AlH3(N(CH3)3) adsorbed on Ru(0001) precovered with 1.3 hfac per nm², 1.59 nm² cell, hfac: hexafluoroacetylacetonate / rev-vdW-DF2 (remark: it may split as it lands) / nearest surface Ru distance from adsorbate Al 2.44 angstrom / nearest surface Ru distance from adsorbate H 1.70 angstrom / r(Al–N) within the adsorbate 1.98 angstrom / longest intra-adsorbate C-N bond length 1.50 angstrom / longest intra-adsorbate Al-H bond length 1.89 angstrom
Al(CH3)2Cp adsorbed on Al/Ru-terminated RuAl(110) / rev-vdW-DF2 (remark: an adsorbate's ring lies on the surface, and has nearly left its metal; some starts fell apart, so it may be short-lived) / nearest surface Ru distance from adsorbate Al 2.58 angstrom / shortest aluminum-aluminum bond from adsorbate to surface 2.60 angstrom / nearest surface Ru distance from adsorbate C 2.25 angstrom / longest intra-adsorbate Al-C bond length 2.06 angstrom / maximum C-C bond length within the adsorbate 1.52 angstrom